At the PBEsol on HSE06 geometries level, the Mn_Ga–Ge_Ga center in GaN (charge 0, spin 5/2, about C1 symmetry, nucleus: Mn with 4 N at 2.06 to 2.11 Å, part of the defect and with the most spin) (remark: not checked against measurements) shows a nuclear quadrupole coupling constant of ⁵⁵Mn of 15.9 MHz.